compound & space group & system & theory & remark & ionization potential [eV] & experiment \\
\hline
mercury selenide (HgSe) & Pmmn & (100) surface, 8.7 Å slab & LDA & - & 5.59 & HgSe (F-43m): ionisation energy = 5.8 eV (photoelectric threshold) \\
HfSn4SSe9 & - & sheet & LDA & doubtful & 6.06 & - \\
Mg$_{6}$SSe$_{5}$ & C2/m & (010) surface, 11.5 Å slab & GAM & - & 5.07 & - \\
mercury tin sulfide (HgSnS) & P3m1 & (11-20) surface, 3.9 Å slab & PBEsol & - & 4.97 & - \\